Computed values

crystal & symmetry & method & average interlayer distance d [Å] \\
\hline
Hf$_{2}$S$_{3}$Se & P2$_{1}$/m & HSE06+D3 & 6.133 \\
InSbS$_{3}$ & C2/m & HSE06+D3 & 9.578 \\
SbSe$_{2}$ & C2/m & HSE06+D3 & 5.035 \\
PdNb2S2Se4 & C2/m & r2SCAN+rVV10 & 6.056 \\